Simulation summary

Ag4CdP12 [P21/c]; DFT-r2SCAN; net magnetic moment μ 0.00 Bohr magnetons per atom